Simulation summary

Ru in P63/mmc, solute Co on the (0001) surface, unreconstructed, with the A step (close-packed, with a square microfacet), on the vicinal (01-19) surface with terraces 10.5 Å wide on average, between A and B steps in turn, one Co per 8.1 Å of step, with Co as an adatom on the terrace, in an hcp hollow by GGA-PBEsol -> magnetic moment of Co 1.6 μB
cubic Cu (copper) in Fm-3m, #225, Co impurity on the (100) surface, unreconstructed, with the step along [011], on the vicinal (9 -1 1) surface with terraces 11.4 Å wide, one Co per 7.6 Å of step, with Co as an adatom on the terrace by RPBE on rescaled PBEsol geometries -> magnetic moment of Co 1.9 μB